Calculated properties

compound & case & theory & remark & lattice thermal conductivity at 300 K (1e17 defects/cm³) [W/(m K)] & lattice thermal conductivity at 300 K (1e18 defects/cm³) [W/(m K)] & lattice thermal conductivity at 300 K (1e19 defects/cm³) [W/(m K)] & lattice thermal conductivity at 300 K (1e20 defects/cm³) [W/(m K)] & lattice thermal conductivity at 300 K (1e21 defects/cm³) [W/(m K)] \\
\hline
4H-carborundum & Fe at the Si position ($\mathrm{Fe_{Si}}$), 4H, Si(h) site, charge state +2, 2 unpaired electrons, free-carrier scattering neglected, directionally averaged & PBEsol (partly with r2SCAN force constants) + T-matrix and Boltzmann transport & the same calculation in r2SCAN missed its lab check on dopants that give free carriers; the defect's scattering is probably a little low; leaves out scattering by the defect's spin or reorientation; from a small supercell, whose images affect the defect strongly; sensitive to a small gap between the defect's levels & 425 & 418 & 367 & 221 & 95.9 \\